Formula  Space group  System  Theory  Remark  Result
triclinic TaNbGeSe  P1, triclinic  -  r2SCAN meta-GGA  doubtful: it includes the strain energy of another functional's geometry  E_form -0.49 eV per atom
trigonal Ga2NAs  P3m1, trigonal  -  PET-OMAD-S (machine-learned potential)  -  V/N 16.7 Å³ per atom
M'-YTaO4  -  (010) surface, d_slab = 11.1 Å  DFT (PBE)  -  electron affinity 3.43 eV
orthorhombic ordered Hf0.5Ti0.5Si2  Amm2, orthorhombic  (010) surface, d_slab = 5.4 Å  DFT (PBE)  -  ⟨d_NN⟩ 2.517 Å; film thickness t from the outermost nuclear positions 3.879 Å; shortest interatomic distance d_min 2.367 Å
trigonal TaWMoP3  P3m1, trigonal  (11-20) surface, d_slab = 4.8 Å  DFT (PBEsol)  -  computed E_g 0.00 eV
monoclinic ordered InSe0.5S0.5  Cm, monoclinic  sheet, 2-layer slab  optB88-vdW  -  computed direct band gap 1.235 eV
orthorhombic ordered SnS1.5Se0.5  Pmn21, orthorhombic  sheet, 2-layer slab  DFT-LDA  -  cleavage energy E_cl 0.28 J m-2
tetragonal ordered Hf0.5Zr0.5O2  I41/a, tetragonal  (110) surface, d_slab = 3.6 Å  DFT (PBEsol)  -  ionization potential (IP) 6.14 eV